Computed values

* elementary step NH3* → NH2* + H* on F-covered Ir(211) with 14.6 preadsorbed F atoms per nm², simulation cell of 1.09 nm² in the surface plane: harmonic transition-state theory on RPBE//rev-vdW-DF2 (remark: the layer rearranges into a lower form than its reference; the layer rearranges into a higher form than its reference, and a lower one may exist; the layer has a lower arrangement that the search missed; the barrier may be too high, as the path starts above the reactants' lowest state; the surface itself rearranges) lg(k_rev/s⁻¹) at 300 °C, site-normalised, unit coverages 1.2
* SiCl3I(ads) → SiCl3(ads) + I(ads) on C54-TiSi2(131) (Si/Ti termination, a < b < c): harmonic transition-state theory on optB88-vdW//rev-vdW-DF2 (remark: the same calculation in rev-vdW-DF2 missed its lab check on barriers; it probably has a faster way to split) lg(k_rev/s⁻¹) at 300 °C, site-normalised, unit coverages 0.0, log10 γ at 300 °C, γ = reaction probability per gas-surface collision 0.0
* surface step Al(CH3)3F* + RuF4* → Al(CH3)2F* + Ru(CH3)F4* on the Al/Ru-terminated (110) face of RuAl: harmonic transition-state theory on optB88-vdW//rev-vdW-DF2 (remark: the same calculation in rev-vdW-DF2 missed its lab check on barriers; the path may not begin at the reactant's pose; further bonds break past the saddle) lg(k_rev/s⁻¹) at 300 °C, site-normalised, unit coverages 0.4
* reaction Ru(C2H5)Cp(CO)2* + O* → Ru(cyclo[CCHCHCHCH])(C2H5)(CO)2* + OH* on Ru(10-15): harmonic transition-state theory on rev-vdW-DF2 (remark: this method missed its lab check on barriers; an adsorbate's ring lies on the surface, and has nearly left its metal) lg(k_rev/s⁻¹) at 300 °C, site-normalised, unit coverages -10.2
* reaction RhO(Cp)* → RhO* + (Cp)* on Rh(100): harmonic transition-state theory on RPBE//rev-vdW-DF2 lg(k_rev/s⁻¹) at 300 °C, site-normalised, unit coverages 4.5
* SiH4* → SiH3* + H* on Cp-precovered Mo(110) (2.3 Cp/nm²), simulation cell of 1.75 nm² in the surface plane: harmonic transition-state theory on optB88-vdW//rev-vdW-DF2 (remark: the same calculation in rev-vdW-DF2 missed its lab check on clean surfaces' barriers) lg(k_rev/s⁻¹) at 300 °C, site-normalised, unit coverages 9.1, log10(reaction probability per collision from the gas) at 300 °C, site blocking by the layer ignored 0.0
* dissociation of adsorbed Al(CH3CH(CH2)CH3)2(Cp) into Al(CH3CH(CH2)CH3)2 and Cp, both adsorbed, on Al-terminated NiAl(100): harmonic transition-state theory on rev-vdW-DF2 (remark: this method missed its lab check on barriers; the barrier may be far too high, as the path may not begin at the reactant's lowest pose; the path may not begin at the reactant's pose) lg(k_rev/s⁻¹) at 300 °C, site-normalised, unit coverages -4.2, log10 γ at 300 °C, γ = reaction probability per gas-surface collision 0.0
* surface reaction Si2H6_ad → SiH3SiH2_ad + H_ad on Si-terminated WSi2(112) (tetragonal phase) in the presence of 8.0 coadsorbed Cl per nm², simulation cell of 1.24 nm² in the surface plane: harmonic transition-state theory on RPBE//rev-vdW-DF2 (remark: the surface itself rearranges; the layer rearranges into a lower form than its reference; the layer rearranges into a higher form than its reference, and a lower one may exist; the layer has a lower arrangement that the search missed; the saddle has no imaginary mode on a rigid slab; may include a further rebuilding of the surface) lg(k_rev/s⁻¹) at 300 °C, site-normalised, unit coverages 11.2
* the reaction MoOCl* → MoO* + Cl* on Si-terminated Mo3Si(110) precovered with 14.8 Si per nm², 1.35 nm² cell: harmonic transition-state theory on rev-vdW-DF2 (remark: this method missed its lab check on clean surfaces' barriers; the surface itself rearranges; an adsorbed state may be short-lived; the layer rearranges into a higher form than its reference, and a lower one may exist; the layer has a lower arrangement that the search missed) lg(k_rev/s⁻¹) at 300 °C, site-normalised, unit coverages 9.9